| crystal | system | functional | remark | charge state stable throughout the bandgap of 4H-SiC [e] |
|---|---|---|---|---|
| C on Si's site near the interface of nitrided SiO2 on the polar faces of 4H-SiC | SiO$_2$/C-face 4H-SiC(000$\bar{1}$) after nitridation, within the amorphous SiO$_2$ layer 2.7 Å from interface 2, bonded neighbors of the site: 4 O | HSE06 | one site in one model; shallow levels aren't counted | 0.00 |